## Sr2Pt2In (C2/c)
r²SCAN results
enthalpy of formation: -0.93 eV atom⁻¹

## potassium yttrium titanium oxide (KYTiO4) (P-421m, #113)
r²SCAN+rVV10 results
enthalpy of formation: -3.34 eV atom⁻¹

## NaBa4B3N6 (Im-3m, #229)
r²SCAN results
net spin moment: 0.00 Bohr magnetons per atom

## titanium niobium molybdenum boride (TiNbMoB6) (P-6m2, #187)
PBEsol results
V/N: 8.7 Å³ per atom

## A15 triniobium aluminide
PBE results
V/N: 17.5 Å³ per atom

## K2Pd4In3 (P-3m1), (0001) surface
r²SCAN+rVV10 results
surface formation energy: 0.12 J/m²

## titanium platinum hydride (TiPtH) (P4/nmm, #129)
r²SCAN results
crystal density: 11.93 g cm⁻³
cohesive energy Ec: 4.93 eV atom⁻¹
DOS at the Fermi level: 0.412 per eV per atom

## ScIrBi (Cmcm)
r²SCAN+rVV10 results
enthalpy of formation: -0.54 eV atom⁻¹

## BiBO3 (bismuth orthoborate) (P21/c, #14)
r²SCAN with spin-orbit coupling results
r²SCAN spin-splitting energy ΔE at the VBM: 0.000 meV
r2SCAN-calculated Rashba SOC parameter α of the VB edge: 0.00 eV Å
r2SCAN spin splitting at the conduction band minimum: 0.000 meV
CBM Rashba splitting parameter calculated with r²SCAN: 0.00 eV Å
valley splitting at the valence band maximum (r2SCAN): 0.000 meV

## Na2SrMgV2O8 (P-3m1, #164)
DD-r²SCANH with spin-orbit coupling results
calculated band gap: 6.82 eV

## PtPbBi (P213)
r²SCAN+rVV10 results
crystal density: 13.27 g cm⁻³
energy above the convex hull of competing phases: 57 meV per atom
cohesive energy Ec: 4.11 eV atom⁻¹
DOS at the Fermi level: 0.65 per eV per atom

## tetragonal CsN3 (I4/mcm), (112) surface
r²SCAN+rVV10 results
IP: 4.61 eV

## rock salt calcium selenide, sodium-for-calcium substitution
the study of a defect (r²SCAN, against HSE06's band edges, with one trapped carrier's self-interaction removed) results
E_form (mid-gap Fermi level, growth conditions favoring the defect): -0.35 eV

## rock salt barium sulfide
evGW0 from PBE results
minimum direct band gap (evGW0): 4.12 eV
observed: smallest direct gap = 3.94 eV (NaCl structure, 2 K, at X)

## Sb2Se3 (antimony triselenide) (P21/c, #14)
r²SCAN+rVV10 results
crystal density: 5.57 g cm⁻³
energy above the convex hull of competing phases: 25 meV per atom
cohesive energy Ec: 3.00 eV atom⁻¹
observed: Sb2Se3 (Pnma): cohesive energy = 2.82 eV per atom (heats of formation); Sb2Se3 (orthorhombic, Pnma): density = 5.8 g/cm³

## lead magnesium tin oxide (PbMg2SnO6) (R-3, #148), (0001) facet
band alignment in G0W0 (on r²SCAN's bands) results
quasiparticle ionisation energy (IE) from G_0W_0: 7.36 eV
depth of the G0W0 conduction band minimum below the vacuum level at the most stable surface: 3.71 eV